First-principles data

With r²SCAN+rVV10, we obtain for rutile TiO2 with 1 Ti replaced by Lu and 1 interstitial hydrogen in a supercell of 8 formula units (most stable arrangement identified, P1 cell fully relaxed at 0 GPa) (remark: not checked against measurements; 4f levels left out) a calculated bandgap of 2.55 eV.

Calculations on the reaction CH3CH2CH2CH2* → CH3CH2CH2CH* + H* on W(110) with harmonic transition-state theory on r²SCAN+rVV10//rev-vdW-DF2 (remark: the same calculation in rev-vdW-DF2 missed its lab check on barriers) yield a lg(k_fwd/s⁻¹) at 200 °C of 9.6, a lg(k_fwd/s⁻¹) at 300 °C of 10.3, a lg(k_fwd/s⁻¹) at 400 °C of 10.7 and a log10 of the site-normalized backward rate constant in s⁻¹ at unit coverages, 300 °C of 3.7.

Calculations on the reaction Ru(C2H5)* + H* → Ru* + C2H6* on Ru(10-15) with harmonic transition-state theory on optB88-vdW//rev-vdW-DF2 (remark: the same calculation in rev-vdW-DF2 missed its lab check on barriers) yield a log10 of the forward rate constant in site⁻¹ s⁻¹ at 200 °C and unit coverages of 1.3, a log10 of the forward rate constant in site⁻¹ s⁻¹ at 300 °C and unit coverages of 3.5, a log10 of the forward rate constant in site⁻¹ s⁻¹ at 400 °C and unit coverages of 5.0 and a log10 of the site-normalized backward rate constant in s⁻¹ at unit coverages, 300 °C of 6.5.

Calculations on wurtzite AlN with Gd on 8.33% of the cation sites ((0001) film at +1% biaxial strain, one quasi-random Al44Gd4N48 cell) with LDA (remark: not checked against measurements) yield a vL along c at constant D of 9.25 km/s.

Calculations on the gas-phase ion-pair formation e⁻ + Ru(iPrCp) → Ru⁺ + iPrCp⁻ + e⁻ with r²SCAN-D4//ωB97X-D3(BJ) (remark: not checked against measurements; an atom's spin-orbit lowering may be too small) yield a 0 K thermochemical threshold energy of 9.00 eV.

With r2SCAN, we obtain for an H-occupied O vacancy in amorphous In-Ga oxide with In:Ga = 2:1 (charge +1, H coordinated by 2 In (1.83 Å, 1.98 Å), nearest-neighbour O of H at 2.64 Å) (remark: a learned potential made the glass; this method's wavenumbers just missed their lab check) a wavenumber of the stiffest harmonic H mode of 1656 cm-1 and a Bader charge of H of -0.47 e.

Calculations on a Be substitutional (BeSi) in diamond cubic Si (Fd-3m) (net spin moment: 0 μB for charge 0, 1 μB for charge -1) with HISS (remark: the spin is unsure; a lower electronic state was found; from an extrapolated curve; such barriers missed their lab check, and real ones can be far lower) yield a classical activation energy for hole capture at charge -1, from the CC diagram of 0.00 eV.

Calculations on F on O's site in amorphous In-Zn oxide (In:Zn = 2:1) (at an O site originally bonded to In at 2.04 Å, In at 2.05 Å, In at 2.11 Å) with HISS (remark: a learned potential made the glass; not checked against measurements; one site in one model; the ion has left its site, so it's more like an interstitial near a neutral vacancy) yield a (+/−) level's depth below the conduction band minimum of -0.81 eV.

With HSE06 on r²SCAN geometries, we obtain for an O atom (bonded to 2 In and 1 Ga at 1.79 to 2.17 Å) in a-In–Ga–Zn–O with cation ratio In:Ga:Zn = 10:1:1 (undefected host, quenched structure no. 2) (remark: such values missed their lab check; a learned potential made the glass) a ¹⁷O NMR quadrupolar coupling parameter C_Q of 5.77 MHz.

Calculations on a slab model of the monoclinic HfO2 (-101) surface (P21/c, free-standing, 8 cation layers) (HF coverage of 1 per 35 Å² on each side) with r²SCAN+rVV10 (remark: not checked against measurements) yield a surface formation energy (mean of both faces, relative to the crystal and free HF at 0 K) of 0.64 J/m^2, an energy with respect to the bulk monoclinic (P21/c) phase and isolated HF at 0 K of 172.1 meV per cation and a total-energy change on adsorption per HF added to the pristine slab (negative if stabilizing) of -2.630 eV.

Calculations on a Si atom (in a molecule with no bond to the surface; bonded to 2 H and 2 N) of intact adsorbed SiH2(NEt2)2 on amorphous SiO2 with 4.1 Si-CH3 groups/nm² (coverage = 0.69/nm2) with r²SCAN ΔSCF on r²SCAN+rVV10 geometries (remark: not checked against measurements; one small patch, and a learned potential made the glass) yield a core-level Si 2p3/2 binding-energy shift (relative to Si bonded to 2 H and 2 N in gaseous SiH2(NEt2)2) of -0.78 eV, an initial-state part of the Si 2p3/2 shift (relative to Si bonded to 2 H and 2 N in gaseous SiH2(NEt2)2) of -0.21 eV and a final-state (screening) part of the Si 2p3/2 shift (relative to Si bonded to 2 H and 2 N in gaseous SiH2(NEt2)2) of -0.57 eV.

Calculations on tetrakis(dimethylamido)hafnium adsorbed on a full inhibitor layer of methanethiol (bound by MeSH → CH3S* + ½ H2; 6.1 per nm²) on clean copper (111) surface (surface cell area 1.48 nm²) with rev-vdW-DF2//r²SCAN+rVV10 (remark: not checked against measurements) yield an energy of molecular adsorption, with negative values meaning bound of -0.59 eV.

Calculations on tetragonal Hf0.5Zr0.5O2 (P42/nmc) (in-plane cell vectors of the polar phase's (101) plane scaled by +2% biaxial strain, own orientation of lowest energy, one special quasi-random Hf16Zr16O64 cell) with PBEsol (remark: not checked against measurements; the tetragonal cell is distorted, and is tetragonal only on average) yield a mean optical dielectric constant of 5.32.

With rev-vdW-DF2, we obtain for the reaction Ti(N(CH3)2)2Cl* → Ti(N(CH3)2)2* + Cl* on Al-terminated γ-TiAl(110) a breaking Ti-Cl bond distance at the TS of 3.40 angstrom, an imaginary frequency of the transition state (magnitude, rigid slab) of 63 cm-1, a total net Bader charge of the adsorbed species in the TS geometry of -1.35 e and a ZPE correction to Ea,fwd of -0.04 eV.

With RPBE + defect scattering theory, we obtain for Ir vacancy in IrAl (Pm-3m) (remark: not checked against measurements; may not be converged with the cell's size; spin-orbit coupling would change it) a dρ_0/dc (c → 0) of 5.68 μΩ cm per at.%.

With PBE0-D3(BJ) on r²SCAN+rVV10 geometries, we obtain for one Kr atom in C96H54 model of a-C:H at 36 at% H (closest guest–host pair Kr···H at 1.94 Å, in one cell's bottleneck centred 1.49 Å from the nearest atom of the glass without the guest) (remark: not checked against measurements; the glass is a bond-switching model) an activation energy for permeation, from the gas phase to the top of the easiest path through the glass of 4.13 eV and an activation energy for diffusion, from the most stable site to the top of the easiest path through the glass of 4.44 eV.